Computed values

Compound  Space group  System  Functional  Remark  Result  experiment
tetragonal Y2Mn2O3S3  #115  -  CHGNet 0.3.0 (machine-learned potential)  -  volume 17.3 Å³ per atom  -
δ-WN  P-6m2  +3.6% uniaxial strain along [1-100]  DFT (r2SCAN)  without LO-TO splitting  highest zone-center phonon frequency 477 cm⁻¹  -
Mo2SeTe3  -  two-dimensional crystal, εxx = +1%, other strain components zero, x ∥ shortest lattice vector  hybrid DFT (HSE06)  -  theoretical band gap 1.60 eV  -
Ta4AlTe8  F-43m  -  SevenNet-l3i5 (machine-learned potential)  -  formation energy -0.37 eV per atom  -
trigonal InAlCO  #156  (0001) biaxial strain, ε∥ = +2.4%, ε⊥ = 0  WC  doubtful: the average over energy may be far from the value at the Fermi level itself, and can even change the other way  density of states within about 0.2 eV of the Fermi level 0.147 states/eV per atom  -
hexagonal BiPd intermetallic  #194  -  DFT-PBEsol  -  lattice constant a 4.263 Å; lattice constant c 5.617 Å; density 11.85 g/cm³; mean distance to the nearest neighbour 2.821 Å; shortest distance from Pd to its first shell of neighbours 2.808 Å; longest distance from Pd to its first shell of neighbours 2.834 Å  a = 4.23, c = 5.69 Å (sobolevskite), density = 11.88 g/cm³ (sobolevskite, X-ray density)
tetragonal CsTiICl2  #123  -  PET-OMat-S (machine-learned potential)  -  volume 31.7 Å³ per atom  -
rhombohedral SnSi3O8  #160  -  DFT (LDA)  -  volume 19.2 Å³ per atom  -
FeCoB2  P21/m  +1% uniaxial strain along [100]  PET-OMat-S (machine-learned potential)  -  volume 7.9 Å³ per atom  -
monoclinic Ge2STe  #8  (001) biaxial strain, ε∥ = +2%, ε⊥ = 0  GLLB-SC  -  mean electron effective mass 0.26 electron masses  -
tetragonal Ti2ZrC3 (titanium zirconium carbide)  #139  -  PET-MAD-S 1.6 (machine-learned potential)  -  volume 11.3 Å³ per atom  -
orthorhombic PdNiB (palladium nickel boride)  #31  -  WC  -  density of states within about 0.2 eV of the Fermi level 0.326 states/eV per atom  -